Task: estimate the HSE06 ΔSCF on r2SCAN+rVV10 geometries result for a C atom (in a molecule with no bond to the surface; bonded to 2 H, C and Ru; one of 2 alike) of intact adsorbed (2,4-dimethylpentadienyl)(ethylcyclopentadienyl)ruthenium on hydroxylated α-Al2O3(0001), with 15.3 bridging OH per nm² (coverage 0.73 per nm²) (remark: its lab check passed, but had no case like this).
Answer: BE(C 1s) relative to E_vac of the surface prior to adsorption (single-line experimental calibration) 288.03 eV

Task: estimate the r²SCAN result for the (N_i–V_Al) defect complex in Al2Ti (space group Cmmm, No. 65) (V_Al on Wyckoff 4j, a < b) (remark: not checked against measurements).
Answer: ΔE_f relative to the most stable N site (Al-rich limit set by E_f = 0 for a native defect) 1.69 eV, ΔE_f relative to the most stable N site (Ti-rich limit set by E_f = 0 for a native defect) 0.92 eV and formation energy relative to the most stable N site, at the midpoint of the chemical potential range 1.31 eV

Q: What does r2SCAN+rVV10 give for a polar o-phase (Pca21) Hf0.5Zr0.5O2 (111) layer between two grounded Pt (111) contacts (6 cation planes thick, ordered alloy, fcc Pt strained to fit the film, abrupt single-domain model, polarization counted from cubic fluorite, with 1/2 O added and 1/2 H added for each outermost cation at its top interface, polarized toward the top interface) (remark: not checked against measurements)?
A: The average out-of-plane polar cation–anion displacement in the bulk is 0.17 Å.

Q: What does optB88-vdW//rev-vdW-DF2 give for the loss of one F atom from adsorbed RhF6 to the Rh(111) surface, leaving RhF5* and F*, at a NH precoverage of 6.0 per nm² (lateral cell area: 1.01 nm²) (remark: the same calculation in rev-vdW-DF2 missed its lab check on clean surfaces' barriers; the layer rearranges into a higher form than its reference, and a lower one may exist; any barrier to entering the layer is left out)?
A: The transition-state level on the energy profile, with the gas-phase reactant as zero is -4.34 eV.

Task: estimate the r²SCAN result for Si on C's site near the interface of nitrided SiO2 on the polar faces of 4H-SiC (0.4 Å into the 4H-SiC from interface 2, the C face, (000-1), of 4H-SiC against nitrided SiO2, at a site bonded to 1 O + 3 Si) (remark: one site in one model; shallow levels aren't counted).
Answer: energetically favored charge state across the whole 4H-SiC bandgap 0.00 e

Q: What does r2SCAN on PBEsol geometries give for randomly distributed Rh_Cu substitutional defects in CuAl2 (space group I4/mcm, No. 140) (9% of Cu sites, equivalent to 2.9 per 100 total lattice sites)?
A: The approx. Cu share of PDOS(E_F) is 47 %, the approx. Al share of PDOS(E_F) is 42 % and the approx. Rh share of PDOS(E_F) is 10 %.

Q: What does PBE0-D3(BJ)//ωB97X-D3(BJ) give for the gas-phase dissociative electron attachment e⁻ + Ni(OH)(dmamp) → Ni(OH) + dmamp⁻ (dmamp: 1-dimethylamino-2-methyl-2-propoxo) (remark: not checked against measurements)?
A: The reaction threshold energy from thermochemistry at 0 K is 2.58 eV.

Task: estimate the G0W0@ωB97X-D3(BJ)//ωB97X-D3(BJ) result for gaseous FeH(CO)4 (name: tetracarbonylhydridoiron) (remark: not checked against measurements).
Answer: binding energy of occupied level 1 counted down from the HOMO, degenerate levels counted once 8.1 eV, binding energy of occupied level 2 counted down from the HOMO, degenerate levels counted once 8.8 eV, binding energy of occupied level 3 counted down from the HOMO, degenerate levels counted once 9.0 eV, binding energy of occupied level 4 counted down from the HOMO, degenerate levels counted once 9.2 eV, binding energy of occupied level 5 counted down from the HOMO, degenerate levels counted once 9.6 eV and binding energy of occupied level 6 counted down from the HOMO, degenerate levels counted once 10.8 eV

Q: What does HSE give for Ru migration by the interstitial mechanism in rhombohedral LaAlO3 (space group R-3c) (path: the lowest for long-range travel, charge +1) (remark: rough, as the host's stress is far from linear; a rival form or path lies close; the supercell may bias an open shell's anisotropy; an unconfirmed saddle; depends on the cell's size; not checked against measurements)?
A: The strain derivative of the migration barrier for biaxial strain in the (001) plane (tensile positive) is 29 meV/%, the (∂E_m/∂ε)_min over orientations, uniaxial stress along [100], tension positive is -86 meV/% and the maximum strain derivative of the migration barrier over orientations, uniaxial stress along [100] (tensile strain positive) is 158 meV/%.

Q: What does HSE06 on r2SCAN+rVV10 geometries give for layered hexagonal (held flat) AlN with Hf on 6.25% of the cation sites and compensating vacancies on 2.08% of the cation sites (clamped to the wurtzite phase's (0001) plane at -3% biaxial strain, one quasi-random Al44Hf3N48 cell) (remark: this method missed its lab check)?
A: The theoretical bandgap (counting any defect levels) is 4.04 eV.

Task: estimate the TASK result for Zn on Si's site near the interface of amorphous SiO2 on amorphous InGaZnO4 (5.3 Å into the amorphous SiO2 from interface 1, at a site bonded to 4 O) (remark: one site in one model; a metastable level in HSE06; the same calculation in HSE06 missed its lab check).
Answer: trap energy E_T − E_V for the -1/-2 transition, with respect to the a-InGaZnO4 valence band 1.72 eV

Q: What does PBEsol on r2SCAN geometries give for K_Al in V2AlC (space group P6_3/mmc, No. 194) (remark: not checked against measurements)?
A: The dissolution energy of K with elemental bulk K and Al as reference states is 5.79 eV.

Task: estimate the RPBE result for a Si dangling bond (backed by one Ge, one O and one Si) near the interface of HfO2/SiO2 on Si0.75Ge0.25(001) strained to Si (0.6 Å into the Si0.75Ge0.25 from interface 1, the upper (001) face of Si0.75Ge0.25 against SiO2, total charge 0, reaction: Si• + H2O → Si-OH + H) (remark: one path at one site in one model; the released atom ends up bonded, not free; an end point may not be fully relaxed; not checked against measurements).
Answer: transition-state energy relative to the isolated neutral dangling bond and gas-phase H2O 0.89 eV

Q: What does r2SCAN with HSE06 band edges give for Ba_B in c-BP (atoms exchanged with reservoirs of the pure elements) (remark: not converged with the cell's size; not checked against measurements)?
A: The defect formation energy E^f for a mid-gap Fermi level is 9.23 eV and the ground-state defect charge for E_F − E_V = E_g/2 is 0.00 e.

Q: What does r2SCAN+rVV10 give for the reaction TiCl4 → TiCl3* + Cl* (dissociative adsorption) on clean Ge(100)-p(2×2) with buckled dimers (lateral cell area of 1.28 nm²)?
A: The length of the newly formed Ti-Ge bond in the product is 2.53 Å and the length of the newly formed Cl-Ge bond in the product is 2.19 Å.

Q: What does r²SCAN give for SiC (space group P63mc) (wurtzite structure, in shear on (10-10) along [-12-10], other stresses relaxed)?
A: The d(Si–C) of the most stretched bond at shear strain γ = 0% is 1.882 Å, the d(Si–C) of the most stretched bond at shear strain γ = 1.4% is 1.887 Å, the d(Si–C) of the most stretched bond at shear strain γ = 3.5% is 1.895 Å, the d(Si–C) of the most stretched bond at shear strain γ = 7% is 1.908 Å, the d(Si–C) of the most stretched bond at shear strain γ = 10.5% is 1.922 Å and the d(Si–C) of the most stretched bond at shear strain γ = 14% is 1.936 Å.